First-principles data

Cs3RbLi2In2Cl12 (space group R3m, No. 160) by SevenNet-0 (machine-learned potential) -> formation energy -1.73 eV/atom
Y2LuScO6 (space group R3, No. 146) by SevenNet-l3i5 (machine-learned potential) -> formation energy -3.49 eV/atom
HfTaZr2Fe8 (space group P3m1, No. 156) by DFT (PBEsol) -> formation energy -0.29 eV/atom
Al4P3As (space group R3m, No. 160) by PET-OMat-S+D3(BJ) (machine-learned potential) -> formation energy -0.53 eV/atom